Calculated properties

Calculations on a freestanding HfO2 membrane with (-101) faces and 8 cation layers, derived from the monoclinic P21/c polymorph (adsorbate density 5 H2O/35 Å² on each face) with r2SCAN+rVV10 (remark: not checked against measurements) yield a mean bond length of O bound to 3 cations (at the surface) of 2.09 Å, a mean Bader charge of O bound to 3 cations (at the surface) of -1.30 e, a mean bond length of OH bound to 1 cation (at the surface) of 2.21 Å, a mean Bader charge of OH bound to 1 cation (at the surface) of -0.70 e, a mean bond length of OH bound to 2 cations (at the surface) of 2.24 Å and a mean Bader charge of OH bound to 2 cations (at the surface) of -0.70 e.

With r2SCAN+rVV10, we obtain for a free-standing (110) film of 10 cation layers cut from zinc blende (F-43m) GaN (indexed on a 4.5 × 4.5 × 4.5 Å cell, 2×2 cell, with 3 H2O taken up on each face per 57 Å² cell) (remark: not checked against measurements) a mean bond length of O bound to 3 cations (at the surface) of 1.90 Å, a mean Bader charge of O bound to 3 cations (at the surface) of -1.31 e, a mean bond length of OH bound to 1 cation (at the surface) of 1.81 Å and a mean Bader charge of OH bound to 1 cation (at the surface) of -0.67 e.